DFT results

PBEsol gives a substitutional manganese impurity at the iron site (Mn(Fe)) in CuFeCl3Br in P1 (1 in 4) a total spin magnetic moment of the cell of 1 μB and a highest spin moment of any atom of 3.562 μB.
PBEsol predicts that a substitutional dysprosium impurity at the lutetium site (Dy(Lu)) in pyrochlore lutetium stannate (1 in 8) has a total spin magnetic moment of the cell of 5 μB and a highest spin moment of any atom of 4.832 μB.
HSE06 gives a neutral vacancy on the oxygen sublattice (V(O)) (3-fold site) in Li2NiCuO4 in P2/m (32-atom cell) (remark: doubtful) a total spin magnetic moment of the cell of 2 μB.
r2SCAN gives a substitutional silicon impurity at the arsenic site (Si(As)) in AsNbO4 in P-1 (1 in 6) a total spin magnetic moment of the cell of 1 μB and a highest spin moment of any atom of 0.127 μB.
PBEsol predicts that Se substituting for N (site 2 of 2) in orthorhombic MgSiN2 in Pna21 (3.12% Se) has a total spin magnetic moment of the cell of 1 μB and a highest spin moment of any atom of 0.083 μB.
HSEsol predicts that a substitutional fluorine impurity at the oxygen site (F(O)) (3-fold site) in fergusonite-type europium orthotantalate (1 in 16) has a total spin magnetic moment of the cell of 25 μB and a highest spin moment of any atom of 6.264 μB.
BEEF-vdW gives a neutral vacancy on the oxygen sublattice (V(O)) (site 2 of 6) in angelellite (Fe4As2O11) (34-atom cell) (remark: not the ground state) a total spin magnetic moment of the cell of 36 μB and a highest spin moment of any atom of 3.989 μB.
r2SCAN+D3(BJ) predicts that a substitutional calcium impurity at the rubidium site (Ca(Rb)) in CsRbOsO4 in I-4 (1 in 4) has a total spin magnetic moment of the cell of 1 μB and a highest spin moment of any atom of 0.115 μB.
PBEsol gives In substituting for Sr in double perovskite Sr2AlTaO6 in Fm-3m (1 in 8) a total spin magnetic moment of the cell of 1 μB and a highest spin moment of any atom of 0.427 μB.
TPSS gives a substitutional indium impurity at the copper site (In(Cu)) in CuBC4N4 (copper(I) tetracyanoborate) in P-43m (1 in 4) a total spin magnetic moment of the cell of 2 μB.
HSE06 predicts that Zn substituting for Ga in Cu2MnGaSe4 in I-42m (1 in 4) has a total spin magnetic moment of the cell of 15 μB and a highest spin moment of any atom of 4.279 μB.
r2SCAN+rVV10 gives a substitutional germanium impurity at the antimony site (Ge(Sb)) (site 3 of 4) in Na3InSb2 in P2_1/c (1 in 16) (remark: doubtful) a total spin magnetic moment of the cell of 0.333 μB and a highest spin moment of any atom of 0.089 μB.
PBEsol predicts that a substitutional arsenic impurity at the sulfur site (As(S)) (site 1 of 5) in HgZn6S5Se2 in Cm (1 in 15) (remark: doubtful: it relaxed to a cell whose proportions differ from the given one's by over 8%) has a total spin magnetic moment of the cell of 0.237 μB and a highest spin moment of any atom of 0.057 μB.
vdW-DF-C09 gives a substitutional calcium impurity at the lanthanum site (Ca(La)) in La3YO6 in R-3 (1 in 12) a total spin magnetic moment of the cell of 0.951 μB and a highest spin moment of any atom of 0.093 μB.
TM predicts that neutral interstitial rhodium (Rh(i)) in SrRhCoO6 in P312 (27-atom cell) has a total spin magnetic moment of the cell of 2.979 μB and a highest spin moment of any atom of 0.492 μB.
r2SCAN gives a substitutional ruthenium impurity at the niobium site (Ru(Nb)) in tetragonal potassium niobium oxide (1 in 8) a total spin magnetic moment of the cell of 3 μB.